Computed values

SevenNet-l3i5 (machine-learned potential) predicts that rhombohedral W2Co3Cu (space group R-3m) has a bulk modulus of 283 GPa. PET-OMat-S (machine-learned potential) predicts that tetragonal Hf3Ru2Ni (space group P4/mmm) has a bulk modulus of 176 GPa. LDA gives orthorhombic Ca2HgF6 (space group Immm) a bulk modulus of 112 GPa. HSE06 predicts that cubic ScZr3C (space group Pm-3m) has a bulk modulus of 125 GPa. MACE-MPA-0 (machine-learned potential) predicts that cubic CoMnCr4Se8 (space group F-43m) (remark: not the ground state) has a bulk modulus of 65 GPa. MACE-MPA-0 (machine-learned potential) predicts that orthorhombic Hf3NbSn2 (space group Amm2) has a bulk modulus of 120 GPa. SevenNet-l3i5 (machine-learned potential) gives Nb2WAl3 (space group R-3m) a bulk modulus of 171 GPa. PBEsol gives hexagonal LaAuSb (space group P6_3mc) a bulk modulus of 76 GPa. MACE-MPA-0 (machine-learned potential) predicts that AgCu2AsSe4 (space group I-42m) has a bulk modulus of 50 GPa. PBEsol predicts that rhombohedral BeHgS2 (space group R3m) has a bulk modulus of 70 GPa. MACE-MPA-0 (machine-learned potential) predicts that tetragonal BaZnGe3 (space group I4mm) has a bulk modulus of 52 GPa. PBEsol predicts that rhombohedral Al2C3N6 (space group R-3c) has a bulk modulus of 106 GPa. PBEsol gives tetragonal RbKNa2Se2 (space group P4mm) a bulk modulus of 21 GPa. PET-OMat-S (machine-learned potential) gives orthorhombic BeZn4Se3Te2 (space group Imm2) a bulk modulus of 53 GPa. PET-OMAD-S (machine-learned potential) gives hexagonal Zr4SbC2As (space group P-6m2) a bulk modulus of 147 GPa. LDA predicts that rhombohedral CdZrN2 (space group R-3m) has a bulk modulus of 202 GPa.